With GGA-PBEsol, we obtain for SnSi2CGe2 (P3m1) (at 10 GPa) a DOS within ~0.4 eV of E_F of 0.214 states/eV per atom.